First-principles data

| formula | symmetry | case | functional | remark | energy of substitution [eV] |
|---|---|---|---|---|---|
| HfSnPtS6 | P3m1, No. 156 | substitutional Ge on the Sn site, 1 in 4 | PET-OMAD-S+D3(BJ) (machine-learned potential) | doubtful: it relaxed to a cell whose proportions differ from the given one's by over 8% | 0.55 |
| Ti5RuAlC3 | R3m, No. 160 | substitutional N on the C site (site 3 of 3), 1 in 12 | optPBE-vdW | doubtful: it includes the strain energy of another functional's geometry | -2.05 |
| Cu2CdSnS4 | Pmn21 | Zn substituting for Cd, 1 in 4 | r2SCAN | - | -0.25 |
| orthorhombic Ba2SiO4 | Pnma | Sc substituting for Ba (20-fold site), 1 in 8 | MACE-MPA-0 (machine-learned potential) | - | 0.90 |
| monoclinic wolframite scandium niobate | - | substitutional Au on the Sc site, 1 in 4 | PBEsol | doubtful: the cell isn't fully relaxed | 10.78 |
| LaPdAl11 | C2/m, No. 12 | substitutional Ni on the Pd site, 1 in 4 | r2SCAN | - | 0.63 |
| CaBiS2Cl | C2/m, No. 12 | substitutional Sb on the Bi site, 1 in 6 | r2SCAN+D4 | doubtful: it includes the strain energy of another functional's geometry | 0.36 |
| ZrMnPt2 | I4/mmm | Ag substituting for Pt, 1 in 16 | PBEsol | - | 1.64 |
| In5AlPSb5 | P1, No. 1 | substitutional Cd on the In site (site 2 of 5), 1 in 20 | r2SCAN | - | 0.42 |
| ordered ZnS0.25Se0.25Te0.5 | R3m, No. 160 | substitutional Al on the Zn site (next to 3 S and 1 Te), 1 in 16 | LDA | doubtful: it includes the strain energy of another functional's geometry | 0.68 |
| TaMo2B2 | P4/mbm | Al substituting for B, 1 in 12 | vdW-DF2 | doubtful: it includes the strain energy of another functional's geometry | 1.40 |
| Hf3Co2Cu3 | P31m | Ir substituting for Co, 1 in 6 | AM05 | doubtful: it includes the strain energy of another functional's geometry | -0.49 |
| pyrite-type GeN2 | - | substitutional Be on the Ge site, 1 in 16 | r2SCAN | - | 0.56 |
| La2PdAs2 | P63/mmc, No. 194 | substitutional Pt on the Pd site, 1 in 6 | PBEsol | - | -0.10 |
| ruthenium diboride | Pmmn, No. 59 | substitutional Ga on the Ru site, 1 in 8 | PBEsol | - | 3.36 |
| Ba5Nb4O15 | P-3m1 | Bi substituting for Nb (6-fold site), 1 in 4 | r2SCAN | - | 7.64 |